Computed values

formula, space group, case, method, volume change (at 11% compressive strain) [%], volume change (at 11.4% compressive strain) [%], volume change (at 12% compressive strain) [%], volume change (at 14% compressive strain) [%]
Al3Sc, Pm-3m, "L12, [100] uniaxial compression, all other stresses zero", DFT-r2SCAN, -4.9, -5.0, -4.7, -2.3